Cr2LiO4 (space group C2/c); r2SCAN+U; calculated density 4.21 g/cc; E_hull (compound itself excluded from the hull) 30 meV/atom
PaBO4 (space group I41/a); r2SCAN+rVV10; E_f -3.21 eV atom⁻¹
Fe2H9Zr3 (space group P2/m); DFT (r2SCAN); magnetic moment per atom 0.00 μB/atom
AgHgSeTeTl (space group Cmc21); an optimally tuned hybrid with spin-orbit coupling; calculated Eg 1.40 eV